DFT (r2SCAN) gives B in place of Si at the MoSi2(110) (tetragonal) / TiN(111) (N-terminated) coincidence interface (most stable site, solute coverage 1 atom per 0.71 nm², 4:9 coincidence cell, 0.1° rotation, TiN strained 0.9% and 0.6%) (remark: an idealized interface, with no sites tried inside the TiN) a closest B-N separation at the solute atom of 1.37 Å, a net Bader charge of the B solute of 0.82 e and a site volume of the B solute from Voronoi tessellation of 14.1 Å^3.